First-principles data

We ran r²SCAN on LuRu₂Sc [Fm3̄m] and found that its bulk modulus is 144 GPa.
We ran r²SCAN on Ga₂GeLa₂ [Cmcm] and found that its bulk modulus is 69 GPa.